initially bare monoclinic HfO₂ (1̄11) surface after exchanging 6.9 O nm⁻² for 2 Br apiece, reaction O(surface) + 2 HBr(g) → 2 Br(surface) + H2O(g), 1.31 nm² cell | rev-vdW-DF2//r²SCAN+rVV10 (remark: not checked against measurements; a rebuilt layer, which a real surface needn't reach) | coverage-averaged reaction energy, 0 → this coverage: -0.54 eV | ΔEr averaged over the coverage interval starting at 5.3 nm⁻² and ending at this coverage: 0.28 eV
NbN(100), starting from the clean surface, with 2.6 N per nm² each exchanged for 3 Cl, reaction N(surface) + 3 HCl(g) → 3 Cl(surface) + NH3(g), 0.78 nm² cell | r²SCAN+rVV10 (remark: not checked against measurements) | coverage-averaged reaction energy, 0 → this coverage: -3.63 eV | ΔEr averaged over the coverage interval starting at 1.3 nm⁻² and ending at this coverage: -3.25 eV
Cl-covered Rh(100) at a coverage of 7.0 Cl atoms/nm², starting from the clean surface, reaction HCl(g) → Cl(surface) + 1/2 H2(g), 1.15 nm² cell | r²SCAN+rVV10 (remark: this method missed its lab check; its electronic state is in doubt; r2SCAN+rVV10's magnetism here may be an artefact) | coverage-averaged reaction energy, 0 → this coverage: -1.51 eV
AlN(0001) with 0.75 ML F (relative to top-layer Al) and 2.0 HF nm⁻² adsorbed, reaction HF(g) → HF(surface, split or whole), 1.00 nm² cell | (RPA+rSE)@PBEsol//r²SCAN+rVV10 (remark: not checked against measurements; a rebuilt layer, which a real surface needn't reach; the polar slab has an unscreened field) | coverage-averaged reaction energy, 0 → this coverage: -2.06 eV
surface obtained from bare amorphous Al₂O₃ by removing 14.4 O per nm² and filling the vacated sites with S, reaction O(surface) + H2S(g) → S(surface) + H2O(g), 1.11 nm² cell | HSE06//r²SCAN+rVV10 (remark: not checked against measurements; a rebuilt layer, which a real surface needn't reach; one patch of a glass that a learned potential made; the slab may be too thin) | coverage-averaged reaction energy, 0 → this coverage: 0.74 eV | ΔEr averaged over the coverage interval starting at 9.9 nm⁻² and ending at this coverage: 0.92 eV
F-covered Au(111) at a coverage of 4.6 F atoms/nm², starting from the clean surface, reaction F(g) → F(surface), 0.87 nm² cell | RPBE//r²SCAN+rVV10 (remark: r2SCAN+rVV10 missed its lab check) | coverage-averaged reaction energy, 0 → this coverage: -2.27 eV
4H-SiC(000-1), with one H on each top C atom, after adsorbing 12.2 O per nm², reaction H2O(g) → O(surface) + H2(g), 0.98 nm² cell | r²SCAN+rVV10 (remark: this method missed its lab check on metals; a rebuilt layer, which a real surface needn't reach; on the hexagonally stacked one of this polytype's two terraces) | coverage-averaged reaction energy, 0 → this coverage: -0.77 eV
Br-covered Ru(101̄0) at a coverage of 13.1 Br atoms/nm², starting from the clean surface, reaction Br(g) → Br(surface), 0.92 nm² cell | RPBE//r²SCAN+rVV10 (remark: r2SCAN+rVV10 missed its lab check; a rebuilt layer, which a real surface needn't reach; its electronic state is in doubt; r2SCAN+rVV10's magnetism here may be an artefact) | coverage-averaged reaction energy, 0 → this coverage: -2.08 eV
initially bare Nb(110), after adsorbing 3.3 N per nm², reaction N(g) → N(surface), 0.92 nm² cell | rev-vdW-DF2//r²SCAN+rVV10 (remark: r2SCAN+rVV10 missed its lab check) | coverage-averaged reaction energy, 0 → this coverage: -7.97 eV
Cl-covered Pd(100) at a coverage of 9.9 Cl atoms/nm², starting from the clean surface, reaction 1/2 Cl2(g) → Cl(surface), 1.21 nm² cell | rev-vdW-DF2//r²SCAN+rVV10 (remark: r2SCAN+rVV10 missed its lab check; its electronic state is in doubt; r2SCAN+rVV10's magnetism here may be an artefact) | coverage-averaged reaction energy, 0 → this coverage: -1.39 eV | ΔEr averaged over the coverage interval starting at 6.6 nm⁻² and ending at this coverage: -0.68 eV
clean rutile GeO₂(110) surface after O → 2 F exchange at 5.6 O sites per nm², reaction O(surface) + F2(g) → 2 F(surface) + 1/2 O2(g), 1.07 nm² cell | r²SCAN+rVV10 (remark: not checked against measurements; sensitive to the slab's thickness) | coverage-averaged reaction energy, 0 → this coverage: -4.43 eV
rearranged hydroxyl-terminated (OH) hexagonal La₂O₃(0001) slab after HCl adsorption at 6.7 molecules nm⁻², reaction HCl(g) → HCl(surface, split or whole), 1.20 nm² cell | HSE06//r²SCAN+rVV10 (remark: not checked against measurements; a rebuilt layer, which a real surface needn't reach) | ΔEr averaged over the coverage interval starting at 5.0 nm⁻² and ending at this coverage: -1.47 eV
initially bare Si(111), with adatoms and rest atoms (2×2), after adsorbing 10.4 Cl per nm², reaction Cl(g) → Cl(surface), 1.53 nm² cell | HSE06//r²SCAN+rVV10 (remark: r2SCAN+rVV10 missed its lab check on metals; a rebuilt layer, which a real surface needn't reach) | coverage-averaged reaction energy, 0 → this coverage: -3.62 eV
diamond(111), with one H on each top C atom, after adsorbing 1.1 O per nm², reaction O(g) → O(surface), 0.88 nm² cell | RPBE//r²SCAN+rVV10 (remark: r2SCAN+rVV10 missed its lab check on metals) | coverage-averaged reaction energy, 0 → this coverage: -4.10 eV